First-principles data

With rev-vdW-DF2, we obtain for solid BiBr3 (molecular crystal, space group P21/c, 4 formula units per primitive cell) (remark: the crystal's bond lengths may be wrong, to judge by measurements) an average length of the Bi–Br bonds of 2.852 Å, a minimum intermolecular Br–Br distance of 3.48 Å and a minimum intermolecular Bi–Br distance of 2.97 Å.